DFT results

1. monoclinic Ir3Te2Se4 (Cm): PET-MAD-S 1.6 (machine-learned potential) bulk modulus 95 GPa